DFT results

## tetragonal Cs₂RhCl₄IBr in I4mm
r²SCAN results
average DOS within approximately ±0.2 eV of the Fermi level: 0.683 states/eV per atom
DOS spin polarization near E_F: -90.59 %
largest on-site spin moment: 0.483 μ_B

## orthorhombic Na₂TlInBr₄ in Imma
HSE results
remark: doubtful: it includes the strain energy of another functional's geometry
E_rel (reference: P2/m ordering, 46% unlike pairs): 2.250 meV per atom

## rhombohedral CsSbTe₂ in R3m, +2.4% [0001]/[112̄0] shear strain
r²SCAN results
calculated lowest direct bandgap: 1.379 eV

## Hg3Cd2S5 in R3m
HSE results
crystallographic density D_x: 6.336 g/cm^3
mean nearest-neighbour distance: 2.560 angstrom
a-axis length: 4.183 angstrom
lattice parameter c: 51.22 angstrom
average distance from the Cd site to its 4 nearest neighbors: 2.555 angstrom

## tetragonal Ti₂Mo₂N₃ in I4/mmm
PET-OMat-S (machine-learned potential) results
second-order elastic constant C44: 117.9 GPa
Poisson's ratio ν_H in the Hill approximation: 0.256
polycrystalline longitudinal sound velocity: 8.135 km s⁻¹
transverse sound velocity v_t of the polycrystalline aggregate: 4.661 km s⁻¹
Debye temperature from elastic constants: 698.6 K

## orthorhombic KZn₂F₅ in Immm
PET-MAD-S 1.6 (machine-learned potential) results
mean atomic volume: 12 Å³/atom

## NaBiZr2O6 in C2/m
r²SCAN results
enthalpy of formation: -2.7 eV atom⁻¹

## hexagonal PtAs in P6₃/mmc
HSE results
mean atomic volume: 17 Å³/atom